DFT results

As measured, TiAl3 (D0_22, I4/mmm) has a Young's modulus of 215.7 GPa. As measured, TiAl3 (tI8, I4/mmm) has a shear modulus of 93 GPa (polycrystal, average of single-crystal constants). DFT-r2SCAN predicts that tetragonal TiAl3 (space group I4/mmm) has a shear modulus of elasticity of 96 GPa and a Young's modulus of 226 GPa.